1. antipolar o-Hf0.5Zr0.5O2 (Pbca) with 12.5% Sc cation substitution compensated by 3.12% vacancies on the O sublattice, lattice-matched to the polar phase's (001) plane under +2% biaxial strain, own minimum-energy orientation, cation disorder from a single Hf14Zr14Sc4O62 SQS: r2SCAN+rVV10 effective coordination number of Sc 6.3, average bond length of Sc 2.153 Å, effective coordination number of Hf 6.7, average bond length of Hf 2.138 Å, effective coordination number of Zr 6.5, average bond length of Zr 2.145 Å
2. tetragonal (P42/nmc) HfO2 with Sc on 6.25% of the cation sites and V on 6.25% of the cation sites, stress-free, one quasi-random Hf28Sc2V2O64 cell: r2SCAN+rVV10 (remark: the tetragonal cell is distorted, and is tetragonal only on average) effective coordination number of Sc 6.4, average bond length of Sc 2.162 Å, effective coordination number of Hf 6.5, average bond length of Hf 2.127 Å, effective coordination number of V 4.0, average bond length of V 1.747 Å
3. polar orthorhombic (Pca21) Hf0.5Zr0.5O2 with Sc on 12.5% of the cation sites and W on 6.25% of the cation sites, stress-free, one quasi-random Hf13Zr13Sc4W2O64 cell: r2SCAN+rVV10 effective coordination number of Sc 6.5, average bond length of Sc 2.152 Å, effective coordination number of Hf 6.7, average bond length of Hf 2.127 Å, effective coordination number of Zr 6.6, average bond length of Zr 2.137 Å
4. polar orthorhombic (Pca21) ZrO2 with Sc on 12.5% of the cation sites and compensating vacancies on 3.12% of the O sites, (001) film at -2% biaxial strain, one quasi-random Zr28Sc4O62 cell: r2SCAN+rVV10 (remark: the polar phase is strongly distorted) effective coordination number of Sc 6.3, average bond length of Sc 2.122 Å, effective coordination number of Zr 6.6, average bond length of Zr 2.127 Å, effective coordination number of O 3.5, average bond length of O 2.128 Å
5. polar orthorhombic (Pca21) HfO2 with Sc on 6.25% of the cation sites and H on 3.12% of the anion sites, zero external stress, random alloy modelled by one Hf30Sc2O62H2 SQS: r2SCAN+rVV10 effective coordination number of Sc 6.9, average bond length of Sc 2.151 Å, effective coordination number of Hf 6.8, average bond length of Hf 2.129 Å, effective coordination number of O 3.4, average bond length of O 2.128 Å
6. antipolar o-HfO2 (Pbca) with 12.5% Sc cation substitution compensated by 3.12% vacancies on the O sublattice, lattice-matched to the polar phase's (001) plane under +2% biaxial strain, own minimum-energy orientation, cation disorder from a single Hf28Sc4O62 SQS: r2SCAN+rVV10 effective coordination number of Sc 6.3, average bond length of Sc 2.155 Å, effective coordination number of Hf 6.6, average bond length of Hf 2.133 Å, effective coordination number of O 3.4, average bond length of O 2.135 Å